First-principles data

According to PET-OMat-S (machine-learned potential), Pd₂PtCu₅ (Cmmm) has a shear modulus (VRH average) of 46.11 GPa, a Hill Young's modulus E_H of 126.2 GPa, a ν_H of 0.368, a polycrystalline longitudinal elastic wave velocity v_l of 4.411 km s⁻¹, a shear sound speed (polycrystalline) of 2.017 km s⁻¹ and a Debye temperature (elastic) of 285.7 K.
At the SevenNet-l3i5 (machine-learned potential) level, LiIn3P2Te2 (P-4m2) shows a V/N of 30.0 Å^3/atom.
According to HSE06, Ba4ZrTaRu2O12 (R-3m) (+1% biaxial strain in the (0001) plane) has a total magnetic moment per atom of 0.15 Bohr magnetons per atom.
At the mBEEF level, Hf3Co4Ga (P4/mmm) (remark: doubtful: it includes the strain energy of another functional's geometry) shows an enthalpy of formation of -0.49 eV atom⁻¹.
At the PBEsol level, AgAuSnO2 (C2/c) (on the lattice of AgAuPbO2) shows a shear modulus (VRH average) of 16.11 GPa, a Hill Young's modulus E_H of 43.25 GPa, a ν_H of 0.343, a polycrystalline longitudinal elastic wave velocity v_l of 2.764 km s⁻¹ and a shear sound speed (polycrystalline) of 1.352 km s⁻¹.
At the EAM (force field) level, Fe₄Pd₄Co₅ (I4/m) (remark: without LO-TO splitting) shows a highest-frequency Γ mode without LO–TO splitting of 260 cm⁻¹.
According to PBEsol, Cd₅OSe₄ (I4̄m2) (remark: doubtful: the gap is so narrow that the bands may be inverted) has a conduction-band effective mass of 0.03 m₀.
At the PET-OMat-S (machine-learned potential) level, Heusler Co2FeGe (Fm-3m) shows a V/N of 11.8 Å^3/atom.
According to MACE-MPA-0 (machine-learned potential), Ti2Co3NiAl10 (Amm2) has a V/N of 13.8 Å^3/atom.
According to SCAN+rVV10, PdZnO₂ (R3̄m) has a DOS near E_F (about ±0.2 eV) of 0.653 states/eV per atom and a Fermi velocity averaged over the Fermi surface of 3.856 10⁵ m/s.
According to r²SCAN+rVV10, TiCo₄Al₃ (I4/mmm) has an enthalpy of formation of -0.58 eV atom⁻¹.
According to r²SCAN+D3(BJ), Sr₂TiRuO₆ (P4/mmm) (P4/mmm site ordering, fraction of unlike pairs = 33%) has a theoretical E_gap of 0.00 eV.